r2SCAN meta-GGA predicts that Ca/Hf co-substituted wurtzite AlN with cation-site fractions of 16.7% Ca and 16.7% Hf ((0001)-oriented film at +1% biaxial strain, single Al32Ca8Hf8N48 special quasirandom structure, monodomain) (remark: not checked against measurements) has a piezoelectric constant e33 of 1.83 C/m², a piezoelectric constant e31 of -0.63 C/m², a piezoelectric constant e15 of -0.23 C/m² and a piezoelectric constant e31,f of a clamped film of -1.61 C/m².

rev-vdW-DF2 predicts that an ordered monolayer of the phosphonic acid C12H27O3P (R-PO(OH)2 → RPO3* + H2, R = dodecyl) on bare Mo(110) substrate (molecular coverage 3.58 nm⁻², 1 per periodic cell) (remark: this kind of calculation missed its lab check; such changes were mostly too negative) has a change in work function on coating of -1.87 eV.

rev-vdW-DF2//r2SCAN+rVV10 gives the etch step (*O)2SiF2 + FNO(g) → (*O)SiF3 + *ONO (FNO breaking the Si-O back bond) on amorphous SiO2 with 4.1 × 10¹⁴ F atoms/cm² (attack on the 1.61 Å bond of the Si with pre-reaction bonds to F (1.56, 1.58 Å) and O (1.60, 1.61 Å), in a cell of 1.45 nm²) (remark: r2SCAN+rVV10 missed its lab check on barriers; a lower path may exist; one patch of a glass that a learned potential made; one site of one small amorphous model; the surface is metastable, as it has a lower form) an activation barrier (from the adsorbed state) of 0.40 eV, a transition-state energy (relative to the separated reactants) of 0.11 eV, a reverse barrier of 0.17 eV and an overall barrier (largest rise from any state to a later one) of 0.40 eV.

ωB97X-D3(BJ) gives gaseous SnHF2⁻ (singlet, anion of: difluorohydridotin) a zero-point energy of 0.239 eV.

r2SCAN meta-GGA gives a Ga atom (neighbours O at 1.89, 1.93, 1.94, 1.97 and 2.22 Å; nearest metal In at 2.99 Å; 2.28 Å from the defect) at interstitial H (charge +1; as a hydroxyl; nearest metals Ga at 2.3 Å, In at 2.5 Å, In at 2.5 Å, Ga at 2.7 Å and Ga at 2.9 Å) in amorphous In-Ga oxide (In:Ga = 1:2) (remark: such values missed their lab check; a learned potential made the glass) a quadrupole coupling C_Q of ⁷¹Ga of 28.8 MHz and a field-gradient asymmetry η of 0.53.

RPBE predicts that nitrogen diffusing interstitially in Au (path: the lowest for long-range travel) (remark: the same calculation in PBEsol missed its lab check) has a lowest principal value of the saddle's elastic dipole less the ground state's orientation average (positive if it expands the crystal) of -1.8 eV, a middle principal value of the saddle's elastic dipole less the ground state's orientation average (positive if it expands the crystal) of 0.6 eV and a highest principal value of the saddle's elastic dipole less the ground state's orientation average (positive if it expands the crystal) of 0.6 eV.

r2SCAN+rVV10 predicts that rock salt AlN with Mg on 12.5% of the cation sites and Si on 12.5% of the cation sites (stress-free, one quasi-random Al36Mg6Si6N48 cell) has an effective coordination number of Al of 5.9, a mean bond length of Al of 2.019 Å, an effective coordination number of Si of 5.9, a mean bond length of Si of 1.936 Å, an effective coordination number of Mg of 5.9 and a mean bond length of Mg of 2.096 Å.

LAK on r2SCAN geometries gives a Ga atom (bonded to 4 O; 3.21 Å from the defect) at an O vacancy (charge +2; the missing O was bonded to 1 Ga and 3 Zn; nearest metals Ga at 2.1 Å, Zn at 2.2 Å, Zn at 2.2 Å, Zn at 2.2 Å and Ga at 3.0 Å) in amorphous GaZnO_x (Ga/Zn = 1/1) (remark: such values missed their lab check; a learned potential made the glass; includes a lasting rearrangement of the glass; the sign means little, as η is near 1) a quadrupole coupling C_Q of ⁷¹Ga of -17.0 MHz.

HSE06 on r2SCAN geometries predicts that a Ga atom (with a share of the trapped electrons; neighbours O at 1.89, 1.89 and 1.95 Å; nearest metal Zn at 2.53 Å; 1.45 Å from the defect) at an O vacancy (charge 0; the missing O was bonded to 1 In, 1 Ga and 2 Zn; nearest metals Ga at 1.5 Å, Zn at 1.8 Å, In at 2.3 Å, Zn at 2.6 Å and Ga at 3.4 Å) in amorphous InGaZnO4 generated with a cooling rate of 270 K/ps (remark: such values missed their lab check; a learned potential made the glass; the structure isn't a minimum in HSE06; includes a lasting rearrangement of the glass) has a quadrupole coupling C_Q of ⁷¹Ga of -24.6 MHz and a field-gradient asymmetry η of 0.30.

PBE0-D3(BJ)//ωB97X-D3(BJ) predicts that WF6 + (CH3)2NNH2 → W(CH3N(CH3)NH)F5 + HF (protonolysis, gas phase) (remark: the same calculation in ωB97M-V missed its lab check on transition metals' reaction enthalpies) has a reaction enthalpy at 298 K of -11.5 kJ/mol.

RPBE//rev-vdW-DF2 gives breakdown of CH3CCH2 already adsorbed on N/Ti-terminated TiN(100) into CH3* and CH2C* an activation barrier from the adsorbed reactant of 1.87 eV.

LAK on r2SCAN geometries predicts that ZnO (space group P63mc) doped with 2.6×10²¹ cm⁻³ Sc (6.25% of the Zn sublattice) (non-SOC calculation, ordered array of neutral impurities, host at its undoped r2SCAN lattice constants) (remark: the same calculation in HSE06 missed its lab check) has a calculated change in the band gap on doping (between the host-like band edges) of 0.051 eV.

scalar-relativistic ωB97M-V gives an isolated pair of neutral Ar and La atoms (lowest electronic state found, head-on collision, by centre-of-mass energy) (remark: not checked against measurements) a distance of closest approach (at 1 eV) of 2.466 Å, a distance of closest approach (at 3 eV) of 2.174 Å, a distance of closest approach (at 10 eV) of 1.827 Å, a distance of closest approach (at 30 eV) of 1.501 Å, a distance of closest approach (at 100 eV) of 1.158 Å and a distance of closest approach (at 300 eV) of 0.864 Å.

HISS predicts that an interstitial O2 molecule in amorphous In-Ga-Zn oxide (In:Ga:Zn = 5:1:6) (at a site beside a void where it rests at charge 0 as a triplet O2 molecule, with O bonded to Zn at 2.41 Å, and O bonded to Zn at 2.44 Å, Zn at 2.47 Å, Fermi level at the conduction band minimum, against O2 gas) (remark: a learned potential made the glass; not checked against measurements, and a related check on crystals missed; without dispersion; one site in one model) has a formation energy (charge 0) of 1.28 eV, a formation energy (charge -1) of 0.15 eV and a formation energy (charge -2) of -0.20 eV.

ωB97M-V//ωB97X-D3(BJ) predicts that the gas-phase dissociative ionization e⁻ + Hf(MeCp)2Me → Hf(MeCp)Me + MeCp⁺ + 2 e⁻ (remark: not checked against measurements; spin-contaminated; a ground state's spin is unsure) has a thermochemical threshold energy at 0 K of 12.69 eV.

DFT (PBEsol) gives wurtzite-structure Ga0.75Sc0.25N with 16.7% of its cation sites occupied by Al (zero external stress, random alloy modelled by one Ga28Sc12Al8N48 SQS) a lattice constant a of 3.259 Å and a lattice constant c of 5.154 Å.

ωB97M-V//r2SCAN+rVV10 gives the ligand transfer F* + AlCl(CH3)2 → Cl* + AlF(CH3)2, which hands Cl to a top Ga atom (originally bonded to 3 F and 2 O; already with 2 Cl in place of as many F) on fluorinated β-Ga2O3(010), with 11.6 F per nm² (1.37 nm² cell) (remark: r2SCAN+rVV10 missed its lab check on barriers; a higher saddle may lie on the way; the surface is metastable, as it has a lower form) an activation barrier (from the adsorbed state) of 0.67 eV and a transition-state energy (relative to the separated reactants) of -1.49 eV.

transition-state theory on optB88-vdW//r2SCAN+rVV10 gives the reaction [C2H5O]* + MoCl5 → Cl* + [C2H5O]MoCl4 at a full inhibitor layer of ethanol (bound by EtOH + OH* → C2H5O* + H2O; 5.9 per nm²) on a-HfO2 with a surface OH coverage of 6.7 per nm² (1.19 nm² periodic slab, gas held at 10 Pa) (remark: not checked against measurements; an unconfirmed saddle; one patch of a glass that a learned potential made; with estimated vibrations) a log10 of the rate constant of the reaction from the adsorbed state in s⁻¹ (400 °C) of 1.7.

r2SCAN+rVV10 predicts that the reaction NH2* + OctPO3H2 → C8H18O3P* + NH3 (OctPO3H2 = octylphosphonic acid) on amorphous Si3N4 surface with 4.3 NH2 nm⁻² and 4.3 NH nm⁻² (supercell area of 2.33 nm²) (remark: one patch of a glass that a learned potential made; the slab has a lower form) has a H-N distance at the transition state (a bond that the reaction forms) of 1.02 Å, a Si-O distance at the transition state (a bond that the reaction forms) of 2.40 Å, a O-H distance at the transition state (a bond that the reaction breaks) of 1.95 Å, a Si-N distance at the transition state (a bond that the reaction breaks) of 1.84 Å and a lower bound on the transition state's imaginary frequency of 98 cm-1.

r2SCAN-D4//ωB97X-D3(BJ) gives the removal of one chlorine atom from an isolated AlCl2Br molecule to leave AlClBr (remark: not checked against measurements) a bond dissociation energy at 0 K of 4.83 eV.

LAK on r2SCAN geometries predicts that an O atom (neighbours Ga at 1.84 Å (which has 4 O), Zn at 1.98 Å (4 O), Zn at 2.05 Å (3 O), Zn at 2.08 Å (4 O); 2.99 Å from the defect) at an O vacancy holding two H (charge 0; as two H on metals; the missing O was bonded to 1 In, 1 Ga and 2 Zn; nearest metals Zn at 2.0 Å, Zn at 2.0 Å, Ga at 2.5 Å, In at 2.8 Å and Zn at 3.1 Å) in a-In–Ga–Zn–O with cation ratio In:Ga:Zn = 2:1:2 (remark: such values missed their lab check; a learned potential made the glass; includes a lasting rearrangement of the glass; the sign means little, as η is near 1) has a quadrupole coupling C_Q of ¹⁷O of 2.38 MHz and a field-gradient asymmetry η of 0.89.

PBE0-D3(BJ) gives gaseous GeH3 a Ge-H distance (centre to ligand) of 1.531 Å, an intrinsic atomic orbital charge on the central Ge of 0.21 e and a Bader charge on the central Ge of 0.98 e.

PBE0-D3(BJ)/SMD//B3LYP-D4 predicts that the cleavage of the Ge–Ge bond in GeHF2-GeH3 (Ge cluster model) by F⁻ in aqueous solution (3 additional explicit water molecules, 1 M etchant, associative mechanism) (remark: this method missed its lab check) has a Gibbs energy of the reactant complex relative to the separated reactants (25 °C) of 38.4 kJ/mol, a Gibbs energy of the first intermediate relative to the separated reactants (adduct, 25 °C) of 14.1 kJ/mol, a Gibbs energy of the second transition state relative to the separated reactants (Ge-O forms, 25 °C) of 67.8 kJ/mol, a Gibbs energy of the second intermediate relative to the separated reactants (adduct, 25 °C) of 62.8 kJ/mol, a Gibbs energy of the third transition state relative to the separated reactants (Ge-Ge breaks, 25 °C) of 130.5 kJ/mol and a Gibbs energy of the third intermediate relative to the separated reactants (with the bond broken and a new group on the center, 25 °C) of 114.4 kJ/mol.

binary-encounter-Bethe (BEB) theory on Hartree-Fock orbitals with an ωB97M-V threshold gives gaseous TaF4(NHMe) (name: tetrafluoro(methylamido)tantalum) (remark: not checked against measurements; Hartree-Fock's electronic state may differ from DFT's) an electron-impact ionization rate coefficient (Maxwellian electrons, kT = 2 eV) of 9e-17 m³/s, an electron-impact ionization rate coefficient (Maxwellian electrons, kT = 3 eV) of 8.7e-16 m³/s, an electron-impact ionization rate coefficient (Maxwellian electrons, kT = 5 eV) of 7.4e-15 m³/s and an electron-impact ionization rate coefficient (Maxwellian electrons, kT = 10 eV) of 5.2e-14 m³/s.

PBE0-D3(BJ) predicts that the gas-phase reaction Mo(acac)3 → Mo(CH3C(O)CHC(CH2)O)(acac)2 + H (acac: acetylacetonate) (remark: not checked against measurements) has a reaction enthalpy at 298 K of 344.6 kJ/mol and a reaction entropy at 298 K and 1 bar of 112 J/(mol K).

HSE06 on r2SCAN geometries gives an O atom (bonded to 1 Ga and 3 Zn at 1.86 to 2.06 Å) in a-In–Ga–Zn–O with cation ratio In:Ga:Zn = 1:1:4 (pristine structure from quench run 4) (remark: such values missed their lab check; a learned potential made the glass) a quadrupole coupling C_Q of ¹⁷O of -2.63 MHz.

DD-r2SCAN gives S on Si's site in diamond cubic Si (Fd-3m) (in its lowest form at each charge) a relaxation volume (charge 0) of -1.1 Å³, a slope of the formation energy with tensile biaxial strain in the (001) plane (charge 0) of 9 meV/% and a slope of the formation energy with tensile strain under uniaxial stress along [110] (charge 0) of 4 meV/%.

DD-PBE0 on HSE06 geometries gives a nitrogen–hydrogen defect pair (N_{i}–H_{i}) in AlN (charge state -1, total spin 1/2, point group approx. Cs) (remark: this charge is never the stable one) a net spin on all the Al atoms of 0.04 electrons, a net spin on all the H atoms of 0.06 electrons and a net spin on all the N atoms of 0.90 electrons.

r2SCAN+rVV10 predicts that single Au adatom on a defect-free, free-standing h-BN monolayer (where the atom settles on the sheet) has a Bader charge of Au of -0.11 e, a Hirshfeld moment of Au of 0.81 μB, a net spin moment of 1 μB and a shortest Au-N distance of 2.39 Å.

binary-encounter-Bethe (BEB) theory on Hartree-Fock orbitals with an ωB97M-V threshold predicts that gaseous RhCp(NCMe) (name: (acetonitrile)(cyclopentadienyl)rhodium) (remark: not checked against measurements; Hartree-Fock's electronic state may differ from DFT's) has an electron-impact ionization rate coefficient (Maxwellian electrons, kT = 2 eV) of 2.3e-15 m³/s, an electron-impact ionization rate coefficient (Maxwellian electrons, kT = 3 eV) of 1.1e-14 m³/s, an electron-impact ionization rate coefficient (Maxwellian electrons, kT = 5 eV) of 4.7e-14 m³/s and an electron-impact ionization rate coefficient (Maxwellian electrons, kT = 10 eV) of 1.9e-13 m³/s.

r2SCAN+rVV10//rev-vdW-DF2 gives the bond scission of adsorbed CHOH that gives COH* and H* on iridium (111) (remark: the same calculation in rev-vdW-DF2 missed its lab check) an activation barrier from the adsorbed reactant of 0.32 eV.

ωB97M-V//ωB97X-D3(BJ) gives gaseous HfCp2Cl (name: chlorobis(cyclopentadienyl)hafnium) a Hf 5d share of the extra electron's orbital in the relaxed anion of 57 %, a C 2p share of the extra electron's orbital in the relaxed anion of 27 %, a Hf 6s share of the extra electron's orbital in the relaxed anion of 11 % and a root-mean-square radius of the extra electron's orbital in the relaxed anion of 2.1 Å.